DFT results

According to r²SCAN Berry phase and orbital centroids, hBN containing C_B defects at (-1,-2) and (0,0) and C_N defects at (-1,-2) and (0,-1) has a Stark difference dipole of 5.64 D.